At the r2SCAN+rVV10 level, a loss peak (mostly the bend of OH bonded to Ga and In; the lower in wavenumber of 2 such) in the infrared difference spectrum (after less before, reacting groups only, field normal to the surface, 20 cm-1 line width) of the step O-H* + O-WF5* → (O)2WF4* + HF (earlier: WF6 binds at O-H and loses F as HF) on amorphous InGaZnO4 with 6.9 OH per nm² (1.2 nm² cell) (remark: not checked against measurements; one small patch, and a learned potential made the glass; the product may have lower forms) shows an IR int. loss (normalized per cell, height-matched single line) of 1.8 km/mol.
According to r2SCAN+rVV10, a loss peak (mostly the O-H stretch of hydrogen-bonded OH bonded to Si) in the infrared difference spectrum (after less before, reacting groups only, field normal to the surface, 20 cm-1 line width) of the step O-MoOCl3* + NH3 → O-MoOCl2(NH2)* + HCl (earlier: MoOCl4 binds at O-H and loses Cl as HCl) on α-cristobalite SiO2(101) surface with 4.9 single silanol groups per nm² (supercell cross-section 1.6 nm²) (remark: not checked against measurements; the product may have lower forms) has an IR int. loss (normalized per cell, height-matched single line) of 45 km/mol.
According to r2SCAN+rVV10, a loss peak (mostly the rock of CH3 bonded to N) in the infrared difference spectrum (after less before, reacting groups only, field normal to the surface, 20 cm-1 line width) of the step NMe2* + H* → HNMe2 (earlier: HNMe2 dissociates at a bond to H) on bare iridium (111) substrate (supercell cross-section 1.0 nm²) (remark: not checked against measurements; the product may have lower forms) has an IR int. loss (normalized per cell, height-matched single line) of 1.4 km/mol.
At the r2SCAN+rVV10 level, a loss peak (mostly the O-H stretch of hydrogen-bonded OH bonded to two Zr) in the infrared difference spectrum (after less before, reacting groups only, field normal to the surface, 20 cm-1 line width) of the step O-HfCl3* + H2O → O-HfCl2(OH)* + HCl (earlier: HfCl4 binds at O-H and loses Cl as HCl) on hydroxylated monoclinic ZrO2(-111), with 4.5 bridging OH per nm² (1.3 nm² cell) (remark: not checked against measurements; the product may have lower forms) shows an IR int. loss (normalized per cell, height-matched single line) of 52 km/mol.